At the MACE-MPA-0 (machine-learned potential) level, Co3Ga [Fm-3m] shows a K0 of 199 GPa.

According to r2SCAN, orthorhombic LuWO4 [Cmmm] has a K0 of 207 GPa.

According to PET-OMat-S (machine-learned potential), cubic ZrRu7 [Fm-3m] has a K0 of 262 GPa.

At the MACE-MPA-0 (machine-learned potential) level, hexagonal Nb6FeBi2 [P-62m] shows a K0 of 166 GPa.

At the PBEsol level, rhombohedral ordered In0.8Ga0.2P0.2Sb0.8 [R3m] shows a K0 of 46 GPa.

At the PBEsol level, tetragonal Ag2LiSbTe4 [I-42m] shows a K0 of 32 GPa.

At the PBEsol level, orthorhombic Mg2HgSnSe4 [Pmm2] shows a K0 of 62 GPa.

According to PET-OMat-S (machine-learned potential), tetragonal TaCo4Al5 [P4/mmm] has a K0 of 170 GPa.

According to PBEsol, orthorhombic Cd3CaO4 [Cmmm] has a K0 of 136 GPa.

At the MACE-MPA-0 (machine-learned potential) level, tetragonal La2NiAl4Si2 [I4/mmm] shows a K0 of 76 GPa.

According to PET-OMat-S (machine-learned potential), rhombohedral RuZrTaN2 [R3m] has a K0 of 256 GPa.

At the MACE-MPA-0+D3(BJ) (machine-learned potential) level, rhombohedral HgIn4As4S [R3m] shows a K0 of 55 GPa.